DFT results

Calculations on heavily doped GaP (F-43m) with 3.12% substitution of P by C ([C] = 7.7×10²⁰ cm⁻³) (neutral dopants on a regular lattice, r2SCAN cell of the dopant-free crystal, SOC off) with TASK on r²SCAN geometries (remark: not checked against measurements) yield a Fermi level below the valence band edge of 0.221 eV and a Fermi level below the conduction band edge of 2.593 eV.